{"compound": "cubic Rb2VMnF6", "space_group": "Fm-3m", "system": "titanium-for-vanadium substitution (Ti_V), site fraction 1/4", "method": "GGA-PBEsol", "theoretical widest gap in the density of states around E_F [eV]": 0.624, "theoretical gap between the highest occupied and lowest unoccupied levels [eV]": 0.000}
{"compound": "rhombohedral BaSrTlInI6", "space_group": "R3", "method": "r2SCAN meta-GGA", "θ_D from the mean sound velocity [K]": 78.71}
{"compound": "tetragonal Pd5Au2Sb", "space_group": "I4/mmm", "method": "PET-OMat-S (machine-learned potential)", "remark": "without LO-TO splitting", "top zone-centre optical mode [cm^-1]": 190}
{"compound": "orthorhombic ScGe3", "space_group": "Cmcm", "method": "r2SCAN meta-GGA", "V/N [Å³ per atom]": 18}